At the DFT (PBE) level, ordered Mg0.5Zn0.5O in R-3m shows a total-energy difference E − E_Pmn21 of 41.89 meV/atom.